Computed values

Crystal	Symmetry	System	Functional	Result
zinc blende HgSe	F-43m	+3% biaxial strain in the (001) plane	Stillinger-Weber (force field)	strain energy per atom 9.318 meV/atom; average of the two in-plane principal stresses (tension taken as positive) 1.730 GPa
C	-	atomically thin sheet, +1% uniaxial strain in its plane, at right angles to a shortest lattice vector	PET-MAD-S 1.6 (machine-learned potential)	strain energy per atom 2.332 meV/atom; uniaxial membrane stress (negative in compression) 2.871 N/m
cubic SrTiO3	Pm-3m	+1% uniaxial strain along [110]	rigid-ion Morse (force field)	strain energy per atom 0.936 meV/atom; applied uniaxial stress (σ > 0 for tension) 2.469 GPa
Ga6 S1 Se2 Te3	-	atomically thin sheet, +6% uniaxial strain along a shortest lattice vector	PET-MAD-S 1.6 (machine-learned potential)	strain energy per atom 21.43 meV/atom; uniaxial membrane stress (negative in compression) 3.329 N/m